Task: estimate the PET-OMat-S (machine-learned potential) result for FeCoPtNi in Pmmm, No. 47.
Answer: formation energy per atom -0.15 eV atom⁻¹

Task: estimate the r2SCAN+rVV10 result for ordered PtGe0.25Si0.75 in Pm, No. 6 (remark: doubtful: it includes the strain energy of another functional's geometry).
Answer: formation energy per atom -0.63 eV atom⁻¹